Calculations on one HF molecule on free-standing monolayer h-BN with a 13-atom hole (the three rings about one B) whose 9 rim atoms each carry one H (at the transition state for passing through) with r2SCAN+rVV10 yield an out-of-plane distance of the mass center from the middle plane of the sheet of 0.03 Å, an in-plane distance from the molecule's centre of mass to the defect centre of 0.75 Å, an acute angle between the line from the molecule's F to its H and the sheet's normal of 89 degrees, a molecular Bader charge of -0.04 e, a shortest intermolecular H···H separation between guest and sheet of 1.51 Å and a F-H bond distance in the molecule of 0.943 Å.